Calculated properties

adsorbate-free Pt(111), reaction SiCl4 → SiCl3* + Cl* (dissociative adsorption), 1.07 nm² cell / r2SCAN+rVV10 (remark: its electronic state is in doubt) / net Bader charge of the reacting Si atom at the saddle point: 2.52 e / net Bader charge of the reacting Cl atom at the saddle point: -0.49 e
amorphous SiO2 with a free OH density of 1.4 nm⁻², etch step (*O)Si(OH)3 + H2O(g) → *OH + Si(OH)4(g) (H2O breaking the last Si-O back bond; once the site has reacted with 2 H2O), at the Si that starts bonded to O at 1.62, O at 1.63, O at 1.63 and O at 1.64 Å, whose 1.64 Å bond breaks, 1.45 nm² cell / r2SCAN+rVV10 (remark: one patch of a glass that a learned potential made; one site of one small amorphous model; the surface is metastable, as it has a lower form; charges from the smooth valence density) / net Bader charge on the Si atom involved in the reaction at the transition state: 3.22 e / net Bader charge on the H atom involved in the reaction at the transition state: 0.70 e